compound  space group  case  method  hydrolysis reaction energy ΔE for H$_{2}$Se generation [eV per H₂O]
Cd$_{3}$ZnSe$_{4}$  #121  anion: Se  r²SCAN+rVV10  0.48